When SiH2Cl2(ads) → SiH2Cl(ads) + Cl(ads) on NbSi2(10-12) (Si termination, Si precoverage 13.7 nm⁻²) (slab cell with a surface area of 1.53 nm²) is calculated with r2SCAN+rVV10//rev-vdW-DF2 (remark: the same calculation in rev-vdW-DF2 missed its lab check on clean surfaces' barriers; the layer has a lower arrangement that the search missed; it binds differently on the clean surface), the energy of the transition state less that on the clean surface, both relative to the gas is 0.91 eV.
When the reaction Cu(acac)2* → Cu(acac)* + acac* on Al-terminated θ-CuAl2(001) precovered with 1.6 acac per nm² (1.83 nm² cell, acac: acetylacetonate) is calculated with optB88-vdW//rev-vdW-DF2 (remark: the same calculation in rev-vdW-DF2 missed its lab check on clean surfaces' barriers; the saddle has no imaginary mode on a rigid slab; the surface itself rearranges; the layer rearranges into a higher form than its reference, and a lower one may exist; the saddle is mainly another motion than the bond's breaking; the clean surface's value is doubtful), the energy of the transition state less that on the clean surface, both relative to the gas is 0.14 eV.